{"formula": "elementary step SiH2Cl2* → SiHCl2* + H* on the Si-precovered (7.6 per nm²) Si-terminated IrSi(011) surface, axes b < a < c", "case": "cell cross-section 1.57 nm^2", "xc": "harmonic transition-state theory on rev-vdW-DF2", "remark": "this method missed its lab check on clean surfaces' barriers; a pose with a barely broken bond is lower; an adsorbed state may be short-lived", "log10 of the backward rate constant in s⁻¹ (300 °C, per site at unit coverages)": 3.0}